Calculated properties

rhombohedral Mo<sub>3</sub>AsP<sub>2</sub> [R32], R32 atomic arrangement with 42% mixed pairs
functional: LAK
remark: doubtful: it includes the strain energy of another functional's geometry
energy difference ΔE with respect to the R32 arrangement having 67% dissimilar-atom pairs: -10.36 meV per atom